Calculated properties

Calculations on a freestanding (001)-oriented Hf0.5Zr0.5O2 thin film 6 cation layers thick, cut from the ferroelectric orthorhombic Pca2_1 phase ([001] polar axis, Hf and Zr on alternating atomic planes, coverage per 26 Å² of 1 OH⁻ (positive face) and 1 H⁺ (negative face)) with HSE06 on r2SCAN+rVV10 geometries (remark: not checked against measurements; sensitive to the arrangement of H) yield an electron potential energy in vacuum outside the positive polar surface minus that outside the negative one of 0.19 eV.
Calculations on a free-standing (011) film of 6 cation layers cut from polar orthorhombic (Pca21) HfO2 (polar axis c, bare) with PBEsol on r2SCAN+rVV10 geometries (remark: not checked against measurements; it may have no barrier to the lower form; only metastable) yield an electron potential energy in vacuum outside the positive polar surface minus that outside the negative one of -1.19 eV.
With PBEsol on r2SCAN+rVV10 geometries, we obtain for a freestanding (101)-oriented ZrO2 thin film 8 cation layers thick, cut from the ferroelectric orthorhombic Pca2_1 phase (polarization along c, per 37 Å² cell: 3 H2O on each side, 1 H⁺ removed from the positive side and added to the negative side) (remark: not checked against measurements; sensitive to the arrangement of H) an electron potential energy in vacuum outside the positive polar surface minus that outside the negative one of -0.27 eV.
With LDA on r2SCAN+rVV10 geometries, we obtain for a (0001) slab in vacuum with 10 cation layers cleaved from bulk wurtzite AlN (space group P6_3mc) (2×2 supercell, 3 OH⁻ adsorbed on the positive surface and as many H⁺ on the negative surface per 33 Å² cell) (remark: not checked against measurements; sensitive to the arrangement of H) an electron potential energy in vacuum outside the positive polar surface minus that outside the negative one of 2.62 eV.